Calculated properties

When W on the Ti site (WTi) in Ti2PtNiCu2Al2 (P-4m2) (1-in-8 replacement) is calculated with DFT (PBEsol), the density of states within about 0.4 eV of the Fermi energy is 0.394 states/eV per atom. We ran DFT (PBEsol) on Ni on the Pt site (NiPt) (site 1 of 2) in Ti6Pt7Al16 (Fm-3m) (1-in-7 replacement) and found that its energy of substitution is 1.0 eV.